Within r²SCAN+rVV10, Fr2GeTe5 (I4/mcm, #140) (spin-unpolarized) is found to have a bulk modulus of 18 GPa.

NiMnCrO4 (Imma, #74) was studied in r²SCAN+U (remark: the magnetic order is undecided), where its net magnetic moment equals 0.29 μB/atom.

LiCuAl2Se4 (Pc, #7) was studied in HSE06, where its calculated band gap equals 3.06 eV.

Within r2SCAN, α-cadmium diphosphide is found to have a net magnetic moment of 0.00 μB/atom.

Cu2CdGeS4 (Cmc21) was studied in r2SCAN, where its net magnetic moment equals 0.00 μB/atom.

CaV2F6 (Fddd, #70) was studied in r2SCAN, where its net magnetic moment equals 0.00 μB/atom.

Within r2SCAN, spinel LiCr2O4 is found to have a density of 4.23 g/cm³, an energy above competing phases of 15 meV/atom, a cohesive energy of 5.17 eV/atom and a states at Fermi level of 0.62 per eV per atom.

Ba2MnFeO6 (P-3m1, #164) was studied in r²SCAN+U, where its density equals 6.19 g/cm³, its energy above competing phases equals 18 meV/atom and its states at Fermi level equals 0.04 per eV per atom.

Within r2SCAN, SrRu3B2 (P6/mmm) is found to have a formation energy of -0.19 eV/atom.

Within r2SCAN, Zr6CuBi2 (P-62m) is found to have a calculated band gap of 0.00 eV.

BeMnO2 (Pna21) was studied in HSE06, where its volume equals 9.5 Å³/atom.

KLiS (P4/nmm, #129) was studied in HSEsol, where its formation energy equals -1.36 eV/atom.

Cs4CuO3 (Cmcm) was studied in r2SCAN (remark: the magnetic order is undecided), where its net magnetic moment equals 0.09 μB/atom.

Within r²SCAN+U, FeAl2O4 (ferrous aluminate) (I41/amd, #141) is found to have a shear modulus of 86 GPa and a Young's modulus of 226 GPa. Experiment gives FeAl2O4 (hercynite, spinel, Fd-3m) a shear modulus of 84.5 GPa (single crystal, 298 K).

Within r2SCAN, RuIrZn2 (P4/mmm, #123) is found to have a formation energy of 0.02 eV/atom.

Within r²SCAN+U, MnPO4 (manganese(III) orthophosphate) (I-4, #82) is found to have a net magnetic moment of 0.00 μB/atom.

Li4CeTl3 (Im-3m, #229) was studied in PBE, where its density equals 7.18 g/cm³, its energy above competing phases equals 156 meV/atom, its cohesive energy equals 2.20 eV/atom and its states at Fermi level equals 0.78 per eV per atom.

Pb2WO5 (C2/m, #12) was studied in r²SCAN+U, where its net magnetic moment equals 0.00 μB/atom.

Within r²SCAN+rVV10, K6MnTe4 (P63mc, #186) is found to have a formation energy of -1.16 eV/atom.

VFeCo2 (P4/mmm, #123) was studied in r2SCAN, where its net magnetic moment equals 1.71 μB/atom.

CaHf3S6F2 (R-3m) was studied in HSE06, where its calculated least direct gap equals 2.87 eV.

CaEuH2Se (P3m1) was studied in r²SCAN+rVV10, where its volume equals 19.3 Å³/atom.

TlBi3O4Br4 (Amm2, #38) was studied in vdW-DF3-opt2, where its volume equals 21.0 Å³/atom.

Within r²SCAN+U, Ag3VO4 (I-42m) is found to have a density of 6.00 g/cm³ and an energy above competing phases of 36 meV/atom.